First-principles data

- Co2Ru2TiHfSc2 (space group P4mm, No. 99), shear strain of +3.38% between the [001] and [110] directions: r2SCAN magnetization M 0.10 μB/atom
- CuPtRh6 (space group C2/m, No. 12): r2SCAN formation energy from the elements 0.01 eV/atom
- molybdenum diarsenide (space group C2/m, No. 12), (001) biaxial strain, ε = +1.2%: r2SCAN d_max from As to its first coordination shell 2.979 Å, strain perpendicular to the (001) plane -0.728 %
- C7H9NO2Se (space group P1): r2SCAN+D3(BJ) (remark: doubtful: the cell isn't fully relaxed) average volume per atom 9.7 A^3/atom
- Ga2AlN2As (space group P3m1): HSE06 calculated band gap 0.00 eV
- Nb2Ta2Ti2C3 (space group C2/m, No. 12), +1.5% axial strain in the [100] direction: r2SCAN DOS near EF (about ±0.2 eV) 0.564 states/eV per atom, strain energy 1.414 meV/atom, applied uniaxial stress (σ > 0 for tension) 2.137 GPa
- Fe5B2Si (space group I4/mcm, No. 140), +0.8% axial strain in the [100] direction: MACE-MPA-0 (machine-learned potential) average volume per atom 9.6 A^3/atom
- Ag2InSbSe4 (space group Ama2): r2SCAN me* 0.46 m_0
- GaIr2LaSi (space group I4mm, No. 107): rMS-RPBEl DOS near EF (about ±0.2 eV) 0.420 states/eV per atom
- Mo2W3Ta2 (space group R-3m, No. 166), (0001) biaxial strain, ε = -2%: r2SCAN+SOC DOS near EF (about ±0.2 eV) 0.332 states/eV per atom
- TaNb4C4 (space group I4/m, No. 87): r2SCAN-L (remark: doubtful: it includes the strain energy of another functional's geometry) formation energy from the elements -0.67 eV/atom
- C7H4I2Se (space group P21/m): r2SCAN+D3(BJ) D_calc 3.169 g/cm^3, mean nearest-neighbour distance 1.353 Å, length of lattice vector a 4.239 Å, lattice parameter b 14.86 Å, c 7.058 Å, lattice angle β of the conventional cell 97.39 deg